Calculations on a (010) slab of Hf5TaC6 (C2/m, No. 12) (14.6 Å thick) with HSEsol yield a calculated energy gap of 0.00 eV.
With DFT-PBEsol, we obtain for a (100) slab of HfCo4As2 (P42/mnm, No. 136) (3.5 Å thick) a magnetic moment of 0.84 μ_B/atom.